{"formula": "wurtzite GaN", "sg": "P63mc", "case": "Co on Ga's site, charge 0, spin 2, about Cs symmetry, nucleus: Ga with 4 N at 1.94 to 1.96 Å, 3.18 Å from the atom with the most spin", "xc": "PBEsol on HSE06 geometries", "remark": "not a gapped ground state in this method; the isotropic part lacks core polarization", "isotropic ⁶⁹Ga hyperfine coupling a [MHz]": 3.10, "axial ⁶⁹Ga hyperfine coupling b (A∥ = a + 2b) [MHz]": 1.50}